AlSiCN (space group Pca21, No. 29) | AFQMC on cohesion (against r²SCAN) | cohesive energy correction ΔE_coh from AFQMC: 0.04 eV atom⁻¹
AgGa3As2Se2 (space group P-4m2) | r²SCAN+rVV10 | net spin moment: 0.00 Bohr magnetons per atom